First-principles data

crystal  symmetry  case  measured  method  result
ordered Mg0.5Hg0.5Se0.5Te0.5  #160  -  -  BEEF-vdW  calculated lowest direct bandgap 0.204 eV
Ge5Si  #156  [0001] axis strained by +1.6%, remaining dimensions unchanged  -  r2SCAN-L  calculated lowest direct bandgap 0.335 eV
ordered In0.75Ga0.25Se0.75S0.25  #8  -  -  rVV10  calculated lowest direct bandgap 0.182 eV
Be2SbN3  #36  keeping the Be2PN3 lattice  -  evGW0@r2SCAN  calculated lowest direct bandgap 4.194 eV
NiAs-type magnesium selenide  #194  under biaxial strain of +1.5% in the (0001) plane  unstrained MgSe (zincblende, F-43m): band gap 4.0 eV  LDA  calculated lowest direct bandgap 2.004 eV
calcium zirconium hydride CaZrH6  #225  -  -  QSGW  calculated lowest direct bandgap 6.497 eV
B5P3AsSb  R3m  +1.8% shear strain between [1-100] and [0001]  -  PBE0  calculated lowest direct bandgap 3.170 eV; strain-induced change in total energy 1.699 meV per atom; stress in shear 2.283 GPa
zincblende gallium nitride  #216  -  band gap 3.3 eV (zincblende, 0 K)  r2SCAN+D4  calculated lowest direct bandgap 2.248 eV
lithium tantalum bismuth oxide Li2TaBiO6  #146  +1.5% (0001) biaxial strain, out-of-plane dimension fixed  -  HSE06  calculated lowest direct bandgap 3.121 eV
ordered Cd0.6Hg0.4Se  #119  uniaxial strain ε = -2% along [100]  -  HSE06  calculated lowest direct bandgap 0.654 eV; strain-induced change in total energy 1.733 meV per atom; uniaxial stress σ (positive in tension) -0.946 GPa
Al3B2NP4  #160  keeping the Ga3B2NP4 lattice  -  HSE06  calculated lowest direct bandgap 0.875 eV
hexagonal InGaO3  P63/mmc  -0.8% biaxial strain in the (11-20) plane  unstrained InGaO3 (β-Ga2O3 type, C2/m): band gap 3.3 eV (approximate)  HSE06  calculated lowest direct bandgap 3.543 eV